First-principles data

rhombohedral K3Er3NpS8 (space group R-3m) by r2SCAN+rVV10 (remark: 4f levels left out) -> energy of formation including the spin-orbit interaction -2.119 eV/atom
rhombohedral Ba2YbTaO6 (space group R-3) by r²SCAN -> conduction-band effective mass 13.00 m₀
hexagonal Ba3Ir(CN)3 (space group P63/m), at a temperature of 300 K by r²SCAN -> lattice thermal conductivity along the c axis within a single 100 nm grain 2.3 W/m-K
orthorhombic K3SnIrCl8 (space group Pmn21) by r2SCAN+rVV10 -> Vzz at the Ir nucleus -1.51 ×10²¹ V/m², iridium electric field gradient (EFG) asymmetry parameter 0.67, abs(CQ) for Ir 29.8 MHz, Ir NQR frequency ν_NQR (highest line) 16.0 MHz
cubic CdPd3O4 (space group Pm-3n), negative charge carriers (e⁻) by HSE06 + spin-orbit coupling -> S (900 K, doping 1e+18 cm⁻³) -59 uV/K, S (900 K, doping 1e+19 cm⁻³) -107 uV/K, S (900 K, doping 1e+20 cm⁻³) -159 uV/K
beta-Y2Si2O7, native O interstitial by HSE -> (2+/0) defect level above the top of the valence band 1.51 eV, (2+/0) defect level below the bottom of the conduction band 5.09 eV, (0/2−) defect level above the top of the valence band 2.75 eV, (0/2−) defect level below the bottom of the conduction band 3.84 eV
amorphous WO3, interstitial H, mean over sites, Fermi level at the valence band's top, against H2 molecules by HSE (remark: this method failed its lab check; a learned potential made the glass; the carrier often lies away from the defect) -> formation energy of the 0 charge state -0.48 eV, formation energy of the -1 charge state 3.02 eV
orthorhombic CaAuGa (space group Pnma) by r²SCAN -> abs(CQ) for Au 256 MHz, Au NQR frequency ν_NQR (highest line) 132 MHz
CrRh2Ir5 (space group I4/mmm) by r2SCAN + spin-orbit coupling -> orbital contribution to the Rh magnetic moment with spins oriented along the c axis 0.010 Bohr magnetons, Rh orbital magnetic moment (spin quantization axis along a) 0.008 Bohr magnetons
EuAgBi (space group P63/mmc) by r2SCAN+U -> TCW -14 K
orthorhombic SrP8N14 (space group Cmcm), negative charge carriers (e⁻) by HSE06 + spin-orbit coupling -> S (900 K, doping 1e+18 cm⁻³) -639 uV/K, S (900 K, doping 1e+19 cm⁻³) -441 uV/K, S (900 K, doping 1e+20 cm⁻³) -248 uV/K, S (900 K, doping 1e+21 cm⁻³) -89 uV/K
monoclinic Na2Sc2RhO6 (space group C2/m) by r2SCAN shifted to the HSE06 gap -> direct absorption coefficient at 589 nm 14 per μm
Pd3S(001) (Cmcm) with a MnIr(112) (P4/mmm) overlayer by r2SCAN+rVV10 (remark: the work of separation missed its lab check) -> Φ(film) − Φ(substrate) -0.86 eV
hexagonal Au2In3 (space group P63/mmc), 197Au Mössbauer parameters by r²SCAN -> QS(Au) -1.33 mm/s, Vzz at the Au nucleus -12.5 ×10²¹ V/m², gold electric field gradient (EFG) asymmetry parameter 0.00
CaMg2As2(0001) (P-3m1)/C(111) (Fd-3m) heterostructure by r2SCAN+rVV10 with HSE06 band edges -> valence band lineup (film measured from the substrate) -0.40 eV, conduction band lineup (film measured from the substrate) -3.87 eV
tetragonal Ti2CrCoIr2Ga2 (space group P-4m2) by r2SCAN + spin-orbit coupling -> orbital contribution to the Cr magnetic moment with spins oriented along the c axis 0.045 Bohr magnetons, orbital contribution to the Co magnetic moment with spins oriented along the c axis 0.028 Bohr magnetons, Ti orbital magnetic moment (spin quantization axis along a) -0.014 Bohr magnetons, Cr orbital magnetic moment (spin quantization axis along a) 0.043 Bohr magnetons, Co orbital magnetic moment (spin quantization axis along a) 0.030 Bohr magnetons